First-principles data

crystal  symmetry  case  theory  remark  result
amorphous indium gallium zinc oxide with an atomic ratio of In:Ga:Zn = 1:1:4  -  O atom (neighbours Zn at 1.84 Å (which has 4 O), Zn at 1.97 Å (4 O), In at 2.05 Å (5 O)), defect-free, quenched sample 3, 1 eV broadening, energy scale calibrated to ZnO's measured peak  LAK with a full core hole on r²SCAN geometries  such values missed their lab check; a learned potential made the glass  X-ray absorption onset E_onset at the O K edge (0.25 Mb criterion) 531.25 eV; centroid energy of the O K-edge absorption spectrum between 528 and 548 eV 538.55 eV; E_peak (O K-edge XAS, peak 1 of 4) 533.9 eV; O K-edge NEXAFS peak energy (2nd peak out of 4) 536.2 eV; hν at O K-edge XAS peak 3 of 4 538.7 eV; X-ray absorption peak energy Ep (O K edge, 4th of 4 peaks) 544.9 eV
Mo((CH3)3CN)2(CH3NCH2)(N(CH3)2) adsorbed on Mo(110)  -  -  r²SCAN+rVV10//rev-vdW-DF2  the same calculation in rev-vdW-DF2 missed its lab check  E_form using solid Mo and CH₄, NH₃ and H₂ gases as references 6.57 eV
substitutional C at the Ti site 0.6 Å below the Si/Ti-terminated C54-TiSi₂(131) surface  -  axes a < b < c, C relaxes off the site  BEEF-vdW on rescaled rev-vdW-DF2 geometries  the same calculation in rev-vdW-DF2 missed its lab check on pure metals; metastable, as a structure with a displaced host atom lies lower  C-on-Ti formation energy E_form (chemical potentials: gas-phase CH₄ − 2 H₂ for C, elemental solid for Ti) 4.86 eV; ΔE_seg (this site minus the equivalent site at 4.6 Å depth) -1.52 eV
the gas-phase reaction GaH2F → GaHF + H  -  -  a collision-limit estimate on r²SCAN-D4//PBE0-D3(BJ)  not checked against measurements  maximum possible log10 k∞ at 200 °C, k∞ in s⁻¹ -18.1; maximum possible log10 k∞ at 300 °C, k∞ in s⁻¹ -12.0; maximum possible log10 k∞ at 400 °C, k∞ in s⁻¹ -7.7
B4 ZnO  -  gold dopant on a zinc site, charge 0, spin 1/2, about Cs symmetry, nucleus: O with 3 Zn at 1.92 Å, 2.53 Å from the atom with the most spin  r²SCAN on HSE06 geometries  -  electric quadrupole interaction constant eQV_zz/h of O-17 1.74 MHz; local spin population from Voronoi analysis 0.026 electrons
HfO₂-on-GaAs heterostructure with (110) substrate orientation  -  Hf atom (bonded to 5 O at 2.01 to 2.35 Å and 2 As at 2.80 to 2.96 Å; 1.1 Å into the amorphous HfO2 from the interface) in a stack  PBEsol ΔSCF on HSE06 geometries  atoms' shifts narrowly missed their lab check; one small model of the interface; the frozen core made Hf's shifts 21% too large in test molecules  Hf 4f core-level shift with respect to the mean binding energy in the a-HfO₂ interior -0.44 eV; Hf 4f binding energy shift without final-state screening, measured from the average line inside the amorphous HfO₂ 0.17 eV; final-state contribution to the Hf 4f core-level shift relative to the mean line inside the amorphous HfO₂ -0.61 eV
two-atom system of uncharged B and Cd in free space  -  lowest electronic state found, relative to the separate atoms  scalar-relativistic ωB97M-V  not checked against measurements  interatomic potential energy U(r) at r = 0.125 Å 10927.8 eV; interatomic potential energy U(r) at r = 0.15 Å 7948.4 eV; interatomic potential energy U(r) at r = 0.2 Å 4705.2 eV; interatomic potential energy U(r) at r = 0.25 Å 2977.2 eV; interatomic potential energy U(r) at r = 0.3 Å 1956.7 eV; interatomic potential energy U(r) at r = 0.35 Å 1336.3 eV
amorphous indium gallium zinc oxide with an atomic ratio of In:Ga:Zn = 1:1:2  -  O atom (bonded to 1 In, 1 Ga and 2 Zn at 1.94 to 2.14 Å), defect-free, quenched sample 5  r²SCAN with semicore states  such values missed their lab check; a learned potential made the glass  C_Q (e²qQ/h) of ¹⁷O 2.85 MHz
Ag at the Cu(111)/TiN(111) coincidence interface with N-terminated TiN  -  substituting for Cu 0.8 Å from the interface plane, one solute atom per 0.66 nm², matched at 4:3 surface cells, rotated by 30°, TiN strained by -2.4% and -2.4%  DFT-r2SCAN  not checked against measurements; an idealized interface, with no sites tried inside the TiN  segregation energy from substitutional solution in bulk copper (negative when the solute is bound) 0.25 eV
single Co atom on freestanding 1T-HfSe₂ monolayer with two Se vacancies at nearest sites on opposite faces  -  where it lands, in a periodic sheet of 46 atoms  r²SCAN+rVV10  the spin state depends on the k-mesh  top filled electronic level, measured from the vacuum level on the side where the atom sits -4.98 eV; LUMO level, with the atom-side vacuum level as zero -4.83 eV
amorphous Ga-Zn oxide (Ga:Zn = 1:5)  -  O atom (bonded to 4 Zn at 1.88 to 2.06 Å), defect-free, quenched sample 1  r²SCAN with semicore states  such values missed their lab check; a learned potential made the glass; the sign means little, as η is near 1  C_Q (e²qQ/h) of ¹⁷O 2.30 MHz
amorphous In-Ga-Zn oxide (In:Ga:Zn = 3:1:2)  -  O atom (neighbours Ga at 1.95 Å (which has 5 O), In at 2.05 Å (5 O), In at 2.15 Å (6 O), In at 2.35 Å (4 O); 2.9 Å from the defect) at an O vacancy (charge 0; the missing O was bonded to 3 In and 1 Zn; nearest metals Zn at 1.6 Å, In at 1.9 Å, In at 2.5 Å, In at 2.9 Å and In at 3.1 Å)  LAK on r²SCAN geometries  such values missed their lab check; a learned potential made the glass; it may ionize in a larger cell  C_Q (e²qQ/h) of ¹⁷O 2.15 MHz; ηQ 0.71
aqueous conversion of [AgI(H2O)] (linear, singlet) to [AgI(H2O)2] (T-shaped, singlet)  -  balanced by liquid water  LC-ωPBE-D3(BJ)/SMD//B3LYP-D4 with no outer waters  not checked against measurements  ΔG° at 25 °C 4.3 kJ mol⁻¹
anosovite-type Ta₃N₅  -  silicon dopant on a tantalum site, on the 8f site with 6 N neighbours at a mean 2.09 Å, with chemical potentials relative to the elements of -1.62 eV for Si and -1.68 eV for Ta  r²SCAN with HSE06 band edges  not checked against measurements  formation energy (charge +3, Fermi level at VBM) 0.18 eV; formation energy (charge +2, Fermi level at VBM) 1.21 eV; formation energy (charge +1, Fermi level at VBM) 2.53 eV; formation energy (charge -1, Fermi level at VBM) 4.06 eV; defect formation energy E^f for a mid-gap Fermi level 2.93 eV
hexagonal Cu1 Hf5 Sb3  P6₃/mcm, no. 193  r2SCAN structure  PBEsol + Boltzmann transport with a constant mean free path  the same calculation in r2SCAN missed its lab check; so anisotropic that a polycrystal's value can lie far from the mean  low-field Hall coefficient R0 for H ∥ a at T = 295 K 3.71 ×10⁻¹⁰ m³/C; ordinary Hall resistivity per unit field ρH/B at 295 K for weak B along c (negative for electron-like conduction) -24.8 ×10⁻¹⁰ m³/C; orientationally averaged weak-field ordinary Hall coefficient at 295 K -5.79 ×10⁻¹⁰ m³/C
gaseous SiCl4(PMe3)  -  name: tetrachloro(trimethylphosphine)silicon  ωB97X-D3(BJ)  -  zero-point energy correction 3.357 eV
a-SiO₂ with 4.1 OH/nm²  -  reaction OH* + EtSH → SEt* + H2O (surface group's replacement), 1.45 nm² cell  r²SCAN+rVV10  not checked against measurements; one patch of a glass that a learned potential made  activation energy with respect to the adsorbed reactant 1.83 eV; ΔETS with reactants at infinite separation as reference 1.07 eV; activation energy of the reverse reaction starting from the adsorbed products 0.82 eV
atomic O on the Cu(111) surface  -  2.0 O atoms/nm², most stable site  rev-vdW-DF2  -  height of O relative to the top atomic plane of the clean surface 1.19 angstrom; nearest-neighbor O–Cu distance 1.89 angstrom; Bader charge on O -0.92 e
thermal ALD of IrAl on Al/Ir-terminated IrAl(110) from Ir(EtCp)(cod), then Al(N(CH3)2)3, then H2  -  doses: 10 Pa for 2 s then 100 Pa for 10 s then 100 Pa for 10 s, with 5 s purges, cod: 1,5-cyclooctadiene  a mean-field microkinetic model on r²SCAN+rVV10//rev-vdW-DF2 (worse than guessing on published processes)  this model missed its lab check; the model has no sink for the precursor's carbon, so any that stays limits growth; no growth of IrAl, with solid AlN favoured; that may be false, as this functional puts deposition too far uphill; not yet steady  net per-cycle Al growth at 200 °C 0.072 atoms/nm²; net per-cycle Ir growth at 200 °C 0.0092 atoms/nm²; net per-cycle Al growth at 300 °C 0.25 atoms/nm²; net per-cycle Ir growth at 300 °C 0.00 atoms/nm²
CHCCH/Ir(111) adsorption system  -  -  optB88-vdW//rev-vdW-DF2  the same calculation in rev-vdW-DF2 missed its lab check  formation energy ΔEf with respect to gaseous CH₄ and H₂ 3.17 eV
surface reaction Al(N(CH₃)₂)2(ads) + TiBr₄(ads) → Al(N(CH₃)₂)2Br(ads) + TiBr₃(ads) on Al-terminated γ-TiAl(110)  -  -  harmonic transition-state theory on r²SCAN+rVV10//rev-vdW-DF2  the same calculation in rev-vdW-DF2 missed its lab check on barriers; the energy of spin polarization is rev-vdW-DF2's; the program warned about an electronic state; close to its periodic image, so may depend on the cell's size; a lower minimum lies just before the saddle; the slab's lower magnetic state isn't used  log10 of the forward rate constant in s⁻¹ at 200 °C, per site at unit coverages 9.3; log10 of the forward rate constant in s⁻¹ at 300 °C, per site at unit coverages 9.9; log10 of the forward rate constant in s⁻¹ at 400 °C, per site at unit coverages 10.3
Si-N bond-breaking reaction in wet etching of silicon nitride by aqueous HF plus H₃O⁺ (cluster model Si(NH₂)₃-NHSiF₃)  -  3 further explicit waters, etchant at 1 mol/L, its parts already together, associative path  LC-ωPBE-D3(BJ)/SMD//B3LYP-D4  this method missed its lab check  Gibbs free energy of the reactant complex relative to the separated reactants at 25 °C -22.5 kJ mol⁻¹; free energy of TS1 (Si–O formation with H transfer) relative to the isolated reactants at 25 °C -4.5 kJ mol⁻¹; G_rel of the 1st intermediate (adduct, T = 25 °C, referenced to separated reactants) -42.0 kJ mol⁻¹; free energy of intermediate 2 (an adduct) with respect to the isolated reactants at 25 °C -86.6 kJ mol⁻¹; ΔG(TS3, H transfer) vs. separated reactants at 25 °C -80.4 kJ mol⁻¹; Gibbs energy of the third reaction intermediate (adduct) minus the summed Gibbs energies of the individual reactants at 25 °C -84.4 kJ mol⁻¹
a-Si₃N₄ with 4.3 NH₂/nm² and 4.3 NH/nm²  -  reaction N-H* + MoO2Cl2 → N-MoO2Cl* + HCl at a full inhibitor layer of 1,2-ethanedithiol (bound by ethanedithiol + NH2* → C2H5S2* + NH3; 3.4 per nm²), less one molecule per cell,, 1.16 nm² cell, gas at 10 Pa  transition-state theory on rev-vdW-DF2//r²SCAN+rVV10  not checked against measurements; an unconfirmed saddle; its edge-sharing tetrahedra may be unusually reactive; one patch of a glass that a learned potential made; the reference layer relaxed to a lower form; the slab has a lower form; with estimated vibrations  common logarithm of the forward reaction rate coefficient (per second, from the adsorbed state) at 400 °C 5.9
hydroxylated bixbyite In₂O₃(111) surface with 3.4 bridging OH groups per nm²  -  surface O atom (bonded to 4 In; 1.9 Å below the surface's top heavy atom; one of 9 alike)  PBEsol ΔSCF on r²SCAN+rVV10 geometries  -  O 1s BE (vs. E_vac, one-point calibration to experiment) 534.19 eV; O 1s core-level shift with respect to the substrate line 0.14 eV